DFT results

hexagonal hafnium mononitride (HfN) in P6<sub>3</sub>/mmc, +1% (0001) biaxial strain by PW91 (remark: doubtful) → mean Fermi velocity ⟨v<sub>F</sub>⟩ 4.727 10⁵ m/s
Fe3Pt2Ni3 in Pmmm, +1% biaxial strain in the (010) plane by GGA-PBEsol → distance from platinum to the furthest atom in its first coordination sphere 2.595 angstrom, strain component in the direction normal to (010) -1.060 %